First-principles data

elementary step cyclo[CCCH2CH2CHCHCH2CH2]* + O* -> cyclo[CCCH2CH2CCHCH2CH2]* + OH* on the Ir(100) surface
functional: rev-vdW-DF2
stretched C-H bond length in the TS geometry (bond breaking): 1.39 Å
H-O bond length in the transition state (forming bond): 1.13 Å
rigid-slab imaginary frequency at the first-order saddle point, given as a positive number: 918 1/cm
q_ads(TS), net Bader charge: -0.91 e
ΔE_ZPE‡ for the forward reaction: -0.11 eV

CH2CHCHC* → CHCHCHC* + H* on Al/Ru-terminated RuAl(110)
functional: rev-vdW-DF2
stretched C-H bond length in the TS geometry (bond breaking): 1.52 Å
rigid-slab imaginary frequency at the first-order saddle point, given as a positive number: 800 1/cm
q_ads(TS), net Bader charge: -1.20 e
ΔE_ZPE‡ for the forward reaction: -0.15 eV

reaction Ru(dmbd)(CO)3* → Ru(CH3C(CH)C(CH2)CH3)(CO)3* + H* on Ru(10-15) precovered with 1.2 dmbd per nm², 1.69 nm² cell, dmbd: 2,3-dimethylbutadiene
functional: rev-vdW-DF2
stretched C-H bond length in the TS geometry (bond breaking): 1.64 Å
rigid-slab imaginary frequency at the first-order saddle point, given as a positive number: 850 1/cm
q_ads(TS), net Bader charge: -1.87 e
ΔE_ZPE‡ for the forward reaction: -0.10 eV

reaction Rh(EtCp)(CO)2* → Rh(cyclo[C(CHCH3)CHCHCHCH])(CO)2* + H* on Rh(111) precovered with 7.6 CO per nm², A = 1.57 nm²
functional: rev-vdW-DF2
stretched C-H bond length in the TS geometry (bond breaking): 1.70 Å
rigid-slab imaginary frequency at the first-order saddle point, given as a positive number: 617 1/cm
q_ads(TS), net Bader charge: 0.38 e
ΔE_ZPE‡ for the forward reaction: -0.18 eV

reaction Mo((CH3)3CN)2(N(CH3)2)2* → Mo((CH3)3CN)2(CH3NCH2)(N(CH3)2)* + H* on Mo(321) precovered with 7.8 H per nm², A = 1.67 nm²
functional: rev-vdW-DF2
stretched C-H bond length in the TS geometry (bond breaking): 1.62 Å
rigid-slab imaginary frequency at the first-order saddle point, given as a positive number: 913 1/cm
q_ads(TS), net Bader charge: -1.71 e
ΔE_ZPE‡ for the forward reaction: -0.18 eV

CH3CH(CH2)NCHCH(ads) → CH3CH(CH)NCHCH(ads) + H(ads) on NiSi(010) (Ni/Si termination, b < a < c)
functional: rev-vdW-DF2
stretched C-H bond length in the TS geometry (bond breaking): 1.65 Å
rigid-slab imaginary frequency at the first-order saddle point, given as a positive number: 780 1/cm
q_ads(TS), net Bader charge: -2.13 e
ΔE_ZPE‡ for the forward reaction: -0.16 eV